(101) face of α-cristobalite (SiO$_2$) bearing 4.9 single silanols (≡Si–OH) per square nanometre, reaction In-O-H* + Ti(OMe)4 → In-O-Ti(OMe)3* + MeOH (next cycle's ligand exchange; following O-H* + InMe3 → O-InMe2* + CH4 and then O-InMe2* + H2O → O-InMe(OH)* + CH4 and then O-InMe(OH)* + H2O → O-In(OH)2* + CH4; the grafted In is bonded to one O and one OH of the surface), 1.63 nm² cell / r2SCAN+rVV10 (remark: the starting surface has a lower form) / ε$_{HOMO}$ of the starting slab relative to the vacuum level: -7.62 eV / lowest unoccupied eigenvalue of the slab prior to the step (E$_{vac}$ = 0): -2.60 eV / μ$_z$(TS) − μ$_z$(initial surface) per cell with z pointing out of the surface: 0.00 e Å
Si(110) with a monolayer of H (one on each outermost Si atom), etch step (*Si)(*SiH)2SiF + H2O2(g) → (*SiH)2SiF(OH) + *Si(OH) (H2O2 breaking the Si-Si back bond), 1.25 nm² cell / r2SCAN+rVV10 (remark: its k-points omit Γ, so the gap may be too wide) / position of the slab's highest filled level prior to reaction, with the vacuum level set to zero: -5.45 eV / vacuum-referenced lowest unoccupied eigenvalue of the slab prior to the step: -3.37 eV / vacuum-aligned highest occupied level of the product slab, free of gaseous products: -5.24 eV / lowest unoccupied energy level of the slab relative to vacuum after the reaction step and removal of any gaseous product: -3.14 eV
Ge(111) with a monolayer of H (one on each outermost Ge atom), etch step F2(g) → F (on a further Ge) + F (on the site's own Ge), with the surface's Ge-Ge and Ge-Ge (the named bond) parted, and Ge-H formed (the first reaction of F2 near the Ge-Ge back bond of (*Ge)3GeH), 1.25 nm² cell / r2SCAN+rVV10 (remark: its k-points omit Γ, so the gap may be too wide) / position of the slab's highest filled level prior to reaction, with the vacuum level set to zero: -4.69 eV / vacuum-referenced lowest unoccupied eigenvalue of the slab prior to the step: -3.21 eV
β-Si3N4(0001) with 6.0 NH2 and 6.0 NH per nm², etch step (*N)2TiF2 + HCl(g) → (*N)TiClF2 + *NH (HCl breaking the Ti-N back bond; once the site has reacted with 1 HF; Ti in place of the reacting Si atom; the site also has a dative bond to *NH2), 1.50 nm² cell / r2SCAN+rVV10 / position of the slab's highest filled level prior to reaction, with the vacuum level set to zero: -4.66 eV / vacuum-referenced lowest unoccupied eigenvalue of the slab prior to the step: -2.15 eV / vacuum-aligned highest occupied level of the product slab, free of gaseous products: -5.15 eV / lowest unoccupied energy level of the slab relative to vacuum after the reaction step and removal of any gaseous product: -3.18 eV